monoclinic ordered Hf0.5Zr0.5PI (Pm) by r2SCAN+D3(BJ)-ATM → cell volume per atom 27.9 Å3/atom
tetragonal AlAs (I-4m2), under -1% of biaxial strain in the (001) plane by B3LYP → calculated widest DOS gap near the Fermi level EF 2.706 eV, calculated E_LUMO − E_HOMO 2.706 eV [experimental value: unstrained AlAs (F-43m): band gap = 2.17 eV (298 K)]
rhombohedral ordered Mg0.5Zn0.5O (R3m), neutral Mg vacancy (V_Mg), 28-atom cell, from the pure elements by r²SCAN (remark: doubtful: it includes the strain energy of another functional's geometry) → defect formation energy 8.96 eV
orthorhombic ordered W0.5Mo0.5Te2 (Pmma) by r²SCAN (remark: doubtful) → directionally averaged hole effective mass (harmonic mean) 0.594 mₑ
trigonal SSeTeZn3(11-20) surface (P3m1), 8.2 Å film by PET-OMat-S (machine-learned potential) → γ_surf 0.21 J/m²
tetragonal Cu2Se2Tl(100) surface (I4/mmm), 7.6 Å film by r²SCAN → electronic DOS in a window of about ±0.2 eV centered on the Fermi energy 0.495 states/eV per atom
PbSiCSn (Pmm2), sheet, 1 layer by rev-vdW-DF2 → cleaving energy 0.32 J/m²
ordered PtSTe0.25Se0.75, Ga on the Pt site (Ga_Pt) (next to 3 S and 3 Se) in a sheet, 25% Ga by LDA (remark: doubtful) → workfunction 6.34 eV
orthorhombic ordered Zr0.5Ti0.5Si2(010) surface (Amm2), 7.2 Å film by LDA → electronic DOS in a window of about ±0.2 eV centered on the Fermi energy 0.618 states/eV per atom
LiGaO2 (I41/amd) by LDA (remark: doubtful: it includes the strain energy of another functional's geometry) → E_form -2.31 eV per atom
delafossite CuLaO2(11-20) surface (R-3m), 7.7 Å film by HSE → electron affinity 1.34 eV
monoclinic ordered Ga0.4Al0.6Sb(11-20) surface (Cm), 6.5 Å film by PET-MAD-S 1.6 (machine-learned potential) → γ_surf 0.64 J/m²